Simulation summary

gaseous Si(CF3)F, name: fluoro(trifluoromethyl)silicon; ωB97M-V without VV10//ωB97X-D3(BJ); dipole moment: 2.11 D
β-LiAg [Pm-3m], (111) single crystal, in-plane transport perpendicular to [10-1], fully diffuse surface scattering (p = 0); r2SCAN + a Boltzmann size-effect model (remark: not checked against measurements; its bulk resistivity comes from a calculation that missed its lab check); thin-film resistivity at 295 K (5 nm thick): 20.9 μΩ cm; thin-film resistivity at 295 K (10 nm thick): 14.2 μΩ cm; thin-film resistivity at 295 K (20 nm thick): 10.7 μΩ cm
boron ingress at the Ni/Si-terminated (111) face of NiSi, axes b < a < c, 1.3 B atoms/nm², from its most stable site on the surface to that up to 2.15 Å deep; r2SCAN+rVV10 + harmonic transition-state theory on rescaled rev-vdW-DF2 geometries and vibrations (remark: not checked against measurements); log10 of the rate constant in s⁻¹ (200 °C): 1.5; log10 of the rate constant in s⁻¹ (300 °C): 3.5; log10 of the rate constant in s⁻¹ (400 °C): 4.9
NbOI2-type NbOBr2 monolayer, subjected to -2% biaxial strain, after structural optimization of a polar input geometry; DFT (PBEsol) (remark: the same calculation in r2SCAN+rVV10 missed its lab check; it has no polar well); polar displacement of the metals along the metal-oxygen chain axis: 0.000 Å
3C-carborundum, Pd on the Si site, charge +2, defect conc. 1E20 cm-3, w/o free-carrier scattering; PBEsol (partly with r2SCAN force constants) + T-matrix and Boltzmann transport (remark: the same calculation in r2SCAN missed its lab check on dopants that give free carriers; the defect's scattering is probably a little low; may not be converged in the phonon mesh; from a small supercell, whose images affect the defect strongly); reduction of the lattice thermal conductivity at 300 K: 61 %; added thermal resistivity at 300 K: 3.3 m K/kW
2H-moly disulfide, Sc on the Mo site; r2SCAN+rVV10; unpaired electrons (charge 0): 1; unpaired electrons (charge -1): 0.0; unpaired electrons (charge -2): 1; unpaired electrons (charge -3): 0.0; local moment on the Sc atom (charge 0, in its PAW sphere): 0.06 μB; local moment on the Sc atom (charge -2, in its PAW sphere): 0.06 μB
scandium- and tantalum-doped TiO2 anatase (2 Sc and 2 Ta in place of titanium in 8 formula units), minimum-energy configuration among those examined, no residual stress, sp. gr. P-1, anatase parent-cell axes (a ≤ b); PBEsol on r2SCAN+rVV10 geometries (remark: not checked against measurements); mean Born effective charge of Ta along a: 6.04 e; mean Born effective charge of Ta along b: 6.17 e; mean Born effective charge of Ta along c: 6.64 e; mean Born effective charge of O along a: -2.91 e; mean Born effective charge of O along b: -2.95 e; mean Born effective charge of O along c: -2.63 e
Mg_Ru at the Σ3 (112)[1-10] STGB in CsCl-type RuAl, one solute per 0.87 nm² of boundary area; DFT (PBEsol) (remark: not checked against measurements); Rice-Wang change in the work of separation per solute atom (negative if embrittling) (solute at its most stable site on either fracture surface): -2.18 eV